Computed values

According to r2SCAN+rVV10+SOC, rhombohedral PtCoO2 (R-3m) has an electronic density of states near the Fermi level (within about 0.2 eV) of 0.113 states/eV per atom.

According to TPSS, cubic MgCa (Pm-3m) has an electronic density of states near the Fermi level (within about 0.2 eV) of 0.898 states/eV per atom.